Computed values

Compound	Case	Theory	Mean length of the C-Ru bonds to the surface [Å]	Mean length of the N-Ru bonds to the surface [Å]	Mean Bader charge of a molecule's largest adsorbed fragment [e]	Change in the cell's dipole moment from the uninhibited surface (positive if its positive end points outward) [e Å]
clean Ru(0001) surface	inhibitor layer of pyridine (bound by pyridine → pyridine*), grafting density 0.6 molecules/nm², 1.57 nm² simulation cell	r2SCAN+rVV10	2.32	2.08	-0.52	0.48